When Rb2PdVBr6 (P4/mmm, No. 123) is calculated with r2SCAN, the largest atomic moment is 2.44 μB, the magnetisation is 0.00 T, the size of the spin polarisation at Fermi level is 0.0 % and the lead of parallel spins over the best other order is -16 meV per magnetic atom.